Simulation summary

According to r²SCAN+rVV10, a single Cu adatom at a B-type step on Cu(111) with Bi in every other edge site (remark: this method missed its lab check on barriers; the adatom is metastable, as it's lower once it enters or rearranges the surface; it may sink or react before it hops; the added element's arrangement is assumed) has an activation energy for adatom hopping on the upper terrace of 0.072 eV, a step-edge crossing barrier for a downward hop, referenced to the adatom at the upper edge of 1.211 eV, an ES barrier for descent by hopping, E$_{saddle}$(step) − E$_{saddle}$(terrace) of 1.138 eV, a descent saddle-point energy for the exchange mechanism, relative to the upper-edge adsorption site of 0.272 eV and an ESB for descent by exchange (descent transition state relative to terrace transition state) of 0.199 eV.
At the DFT (PBEsol) level, isolated Cu(ads) at step B (triangular microfacet) of Ir(111) (remark: the same calculation in r2SCAN+rVV10 missed its lab check on barriers) shows an activation energy for adatom hopping on the upper terrace of 0.168 eV, a step-edge diffusion barrier (hopping along the step's foot) of 0.558 eV, a step-edge crossing barrier for a downward hop, referenced to the adatom at the upper edge of 0.404 eV and an ES barrier for descent by hopping, E$_{saddle}$(step) − E$_{saddle}$(terrace) of 0.188 eV.